Ti3SnC (Cmcm, orthorhombic), point defect V_Sn^{0}, 30 atoms/cell; OFR2; density of states within about 0.4 eV of the Fermi level: 0.756 states/eV per atom
Ti2InGa (P4/mmm, tetragonal), point defect V_Ti^{0}, 32 atoms/cell; DFT (r2SCAN); density of states within about 0.4 eV of the Fermi level: 0.717 states/eV per atom